Calculated properties

Within r2SCAN+rVV10, Hf2SSeTe2 (Pm) is found to have an average DOS within approximately ±0.2 eV of the Fermi level of 0.085 states/eV per atom.